{"formula": "4H-SiC", "sg": "P63mc", "case": "V on C's site, 4H polytype, quasi-cubic (k) C site, neutral, 3 unpaired electrons, V relaxed off the site, like an interstitial beside a vacancy, 1e20 defects/cm³", "xc": "PBEsol (partly with r2SCAN force constants) + T-matrix and Boltzmann transport", "remark": "the same calculation in r2SCAN missed its lab check; leaves out scattering by the defect's spin or reorientation; from a small supercell, whose images affect the defect strongly", "⟨τ_ph-def⁻¹⟩ at 2 THz (mass difference only) [ns⁻¹]": 0.17, "⟨τ_ph-def⁻¹⟩ at 3 THz (mass difference only) [ns⁻¹]": 1.0, "⟨τ_ph-def⁻¹⟩ at 4 THz (mass difference only) [ns⁻¹]": 4.3, "⟨τ_ph-def⁻¹⟩ at 6 THz (mass difference only) [ns⁻¹]": 55, "⟨τ_ph-def⁻¹⟩ at 8 THz (mass difference only) [ns⁻¹]": 89, "⟨τ_ph-def⁻¹⟩ at 12 THz (mass difference only) [ns⁻¹]": 42}